Computed values

r2SCAN+rVV10 predicts that monoclinic Ag8Cd3Sn4VSe12S4 (Cm) has a modulus of rigidity of 12 GPa and an elastic modulus (E) of 33 GPa. DFT-r2SCAN gives orthorhombic CaPdSn (Pnma) a modulus of rigidity of 27 GPa and an elastic modulus (E) of 71 GPa. DFT-r2SCAN gives monoclinic K3Ho(PO4)2 (P2_1/m) a modulus of rigidity of 36 GPa and an elastic modulus (E) of 90 GPa. DFT-r2SCAN gives triclinic Zr7MoO16 (P1) a modulus of rigidity of 107 GPa and an elastic modulus (E) of 275 GPa.